First-principles data

Task: estimate the DD-RSH-CAM result for P substituting for O (site 2 of 3) in LaBiAl2O6 (Imm2) (4.17% P).
Answer: total spin moment per cell 1 μB and highest spin moment of any atom 0.234 μB

Task: estimate the GGA-PBEsol result for an Ir substitutional on Ta (Ir_Ta) in M-YTaO4 (1 in 4).
Answer: total spin moment per cell 2 μB and highest spin moment of any atom 0.848 μB